DFT results

compound; space group; system; theory; remark; result
FeY2C; Immm, #71; under biaxial strain of +1% in the (001) plane; SOGGA; -; magnetic moment 0.22 μB per atom
GaZn2LiS4; I-42m, #121; -; GGA-PBEsol; -; hole mass (harmonic mean over directions) 0.519 m_e
ZrAg2Cs2Se4; C2, #5; -; r2SCAN meta-GGA; -; volume 32.6 Å³ per atom
Ni2Pt5Co2Pd; P2/m, #10; -2% [100] uniaxial strain; PET-OMat-S (machine-learned potential); -; volume 13.7 Å³ per atom
Mg2SrBaSi2; P4mm, #99; -3.6% [100] uniaxial strain; SCAN; -; calculated band gap 0.00 eV
NpAsTe; P4/nmm, #129; +1% [001] uniaxial strain; r2SCAN meta-GGA; -; "density of states within about 0.2 eV of the Fermi level 1.370 states/eV per atom; spin polarisation near the Fermi level 89.03 %; largest spin moment on one atom 3.611 μB"
Zn4MgS3Se2; Imm2, #44; -; GGA-PBEsol; -; hole mass (harmonic mean over directions) 0.366 m_e
W3VS4Se4; Imm2, #44; -; HSE06+D3(BJ); -; formation energy -0.84 eV per atom
GaHgZnV; Amm2, #38; -; r2SCAN+rVV10; -; density of states within about 0.4 eV of the Fermi level 0.451 states/eV per atom
PtCo; P-3m1, #164; under biaxial strain of +0.5% in the (0001) plane; PBEsol+DMFT; -; "largest lasting moment of a d shell in the paramagnet 1.230 μB; largest instantaneous moment of a d shell 1.776 μB; mass enhancement of the quasiparticles 2.647"
Ta2TiGe2; P4/mbm, #127; -; PBEsol+DMFT; -; "largest lasting moment of a d shell in the paramagnet 0.089 μB; largest instantaneous moment of a d shell 1.601 μB; mass enhancement of the quasiparticles 1.082"
CuAuS; Cmcm, #63; in the AgCuS lattice; HSE06 hybrid DFT; -; calculated smallest direct gap 1.327 eV
Ca2AlGaN2; P4mm; -; SCAN; -; calculated band gap 0.00 eV
C4Br2F6Te; C2/c, #15; P = 3 GPa; rVV10; -; volume 15.5 Å³ per atom
CH3F; P21/c; -; SCAN; -; calculated band gap 7.59 eV
Te2O2SeS; Pm, #6; +2% biaxial strain parallel to (001), zero out-of-plane strain; CAM-B3LYP; -; "calculated smallest direct gap 4.947 eV; median energy of the optical transitions 7.841 eV"
SnMgSSe; -; sheet, +2.25% biaxial strain in its plane; GGA-PBEsol; without LO-TO splitting; highest zone-center phonon 403 cm⁻¹
Ni2Mo3Nb4; P-3m1, #164; -; HISS; -; volume 15.5 Å³ per atom
NiAg9Ta2; P4/mmm, #123; -; HSE06 hybrid DFT; -; "density of states within about 0.4 eV of the Fermi level 0.406 states/eV per atom; spin polarisation near the Fermi level -5.60 %; largest spin moment on one atom 1.686 μB"
Ru2Ni3Al3Si2; Amm2; +3% biaxial strain in the (001) plane; DFT-LDA; -; density of states within about 0.2 eV of the Fermi level 0.351 states/eV per atom
NiCoSi2; Pmc2_1, #26; +1% biaxial strain parallel to (001), zero out-of-plane strain; GGA-PBEsol; -; calculated band gap 0.00 eV
InPTe; C2/m, #12; -; r2SCAN meta-GGA; -; calculated band gap 0.00 eV
VBiBa2N4; P4mm, #99; P = 8 GPa; r2SCAN meta-GGA; -; density of states within about 0.2 eV of the Fermi level 0.172 states/eV per atom
MnMoAs2; Pmn21; spins parallel; GGA-PBEsol; -; magnetic moment 0.69 μB per atom